| Compound | Case | Method | Remark | Result |
|---|---|---|---|---|
| dissociation of adsorbed cyclo[CH(SiI)CHCHCHCH] into adsorbed Cp and SiI on the Si-terminated (112) surface of tetragonal MoSi2 | - | optB88-vdW//rev-vdW-DF2 | the same calculation in rev-vdW-DF2 missed its lab check | activation barrier from the adsorbed reactant 0.87 eV |
| decomposition of surface-bound H2 to 2 surface-bound hydrogen atoms on the Ru(10-15) facet | - | RPBE//rev-vdW-DF2 | it probably has a faster way to split | activation barrier from the adsorbed reactant 0.13 eV; energy of the transition state relative to the gas-phase reactant -0.28 eV |
| decomposition of *CNH to *NH and *C over CsCl-type RuSi(110) with mixed Ru/Si termination | - | r²SCAN+rVV10//rev-vdW-DF2 | the same calculation in rev-vdW-DF2 missed its lab check | activation barrier from the adsorbed reactant 1.96 eV |
| decomposition of surface-bound O2 to 2 surface-bound oxygen atoms on the W(110) facet | - | RPBE//rev-vdW-DF2 | it probably has a faster way to split; the saddle is mainly another motion than the bond's breaking | activation barrier from the adsorbed reactant 0.18 eV; energy of the transition state relative to the gas-phase reactant -0.99 eV |
| the reaction MoCpN* → MoN* + (Cp)* on Mo(110) | - | rev-vdW-DF2 | this method missed its lab check | activation barrier from the adsorbed reactant 0.82 eV |
| the reaction Si2H6* → 2 SiH3* on Rh(111) precovered with 6.0 Cl per nm² | 1.01 nm² cell | rev-vdW-DF2 | this method missed its lab check on clean surfaces' barriers; it may split as it lands; the path may rise further; only an estimate, as no saddle converged; further bonds break past the saddle | activation barrier from the adsorbed reactant 0.01 eV |
| splitting of surface-bound MoH into adsorbed molybdenum and hydrogen atoms on Si-terminated Mo3Si(110) | - | optB88-vdW//rev-vdW-DF2 | the same calculation in rev-vdW-DF2 missed its lab check | activation barrier from the adsorbed reactant 0.48 eV |
| elementary step SiH2N(C(CH3)(NCH3))(CH3)* → SiHN(C(CH3)(NCH3))(CH3)* + H* on the (111) surface of nickel | - | rev-vdW-DF2 | this method missed its lab check | activation barrier from the adsorbed reactant 0.06 eV |
| the reaction AlH3Br* → AlH2Br* + H* on Al-terminated Al3Ti(110) | - | RPBE//rev-vdW-DF2 | - | activation barrier from the adsorbed reactant 0.14 eV |
| elementary step SiH2CH2CHCH2* → CH2CHCH2* + SiH2* on Ni-terminated δ-phase Ni2Si(100) (b < a < c setting) | - | optB88-vdW//rev-vdW-DF2 | the same calculation in rev-vdW-DF2 missed its lab check | activation barrier from the adsorbed reactant 1.13 eV |
| dissociation of SiBr3Cl* into SiBr2Cl* and Br* on the Si-terminated TiSi(210) surface (lattice parameters b < c < a) | - | optB88-vdW//rev-vdW-DF2 | the same calculation in rev-vdW-DF2 missed its lab check; the saddle is mainly another motion than the bond's breaking | activation barrier from the adsorbed reactant 0.20 eV; energy of the transition state relative to the gas-phase reactant -0.66 eV |
| I loss from SiI3OCH(CH3)2* to give SiI2OCH(CH3)2* and I* on Si-terminated C49-TiSi2(021) (a axis shortest, b axis longest) | - | optB88-vdW//rev-vdW-DF2 | the same calculation in rev-vdW-DF2 missed its lab check | activation barrier from the adsorbed reactant 0.02 eV; energy of the transition state relative to the gas-phase reactant -0.90 eV |
| the reaction Al(CH3CH(CH2)CH3)(Me-amd)* → Al(Me-amd)* + CH3CH(CH2)CH3* on Al/Rh-terminated RhAl(110) | Me-amd: N,N'-dimethylacetamidinate | RPBE//rev-vdW-DF2 | - | activation barrier from the adsorbed reactant 0.37 eV |
| Ti(HI)NI* formation from Ti(NH)I2* on N/Ti-terminated TiN(100) | - | rev-vdW-DF2 | this method missed its lab check | activation barrier from the adsorbed reactant 2.83 eV |
| reaction MoCp(NH)* → Mo(NH)* + (Cp)* on Mo/N-terminated β-Mo2N(001) | - | rev-vdW-DF2 | this method missed its lab check; the saddle has no imaginary mode on a rigid slab; close to its periodic image, so may depend on the cell's size; a much lower path may exist; DFT didn't follow the whole path | activation barrier from the adsorbed reactant 1.78 eV |
| the reaction CH3CHCH* → CH3CCH* + H* on Al-terminated RuAl(100) | - | RPBE//rev-vdW-DF2 | - | activation barrier from the adsorbed reactant 1.46 eV |
| surface dissociation step CH4* + * → CH3* + H* on Al/Ir-terminated IrAl(110) | - | optB88-vdW//rev-vdW-DF2 | the same calculation in rev-vdW-DF2 missed its lab check | activation barrier from the adsorbed reactant 0.77 eV; energy of the transition state relative to the gas-phase reactant 0.61 eV |
| dissociation of adsorbed NO into adsorbed N and O on Cu(111) | - | RPBE//rev-vdW-DF2 | - | activation barrier from the adsorbed reactant 1.83 eV |
| cleavage of oxygen from surface-bound WOCl3, with WCl3 and O both staying adsorbed, on tetragonal WSi2(112) terminated by silicon | - | r²SCAN+rVV10//rev-vdW-DF2 | the same calculation in rev-vdW-DF2 missed its lab check; the surface itself rearranges; the saddle has no imaginary mode on a rigid slab; further bonds break past the saddle | activation barrier from the adsorbed reactant 0.14 eV |
| decomposition step of surface-bound cyclic C(CH3)N(CH3)SiHN(CH3) to cyclic C(CH3)N(CH3)SiN(CH3) plus adsorbed H on Ir(111) | - | rev-vdW-DF2 | this method missed its lab check | activation barrier from the adsorbed reactant 1.10 eV |
| the reaction SiH2N(CH3)2* → SiHN(CH3)2* + H* on Si-terminated MnP-type RhSi(011) (axes b < a < c) | - | r²SCAN+rVV10//rev-vdW-DF2 | the same calculation in rev-vdW-DF2 missed its lab check | activation barrier from the adsorbed reactant 0.52 eV |
| surface dissociation step NH3* + * → NH2* + H* on Al/Co-terminated CoAl(110) | - | RPBE//rev-vdW-DF2 | - | activation barrier from the adsorbed reactant 1.08 eV; energy of the transition state relative to the gas-phase reactant 0.58 eV |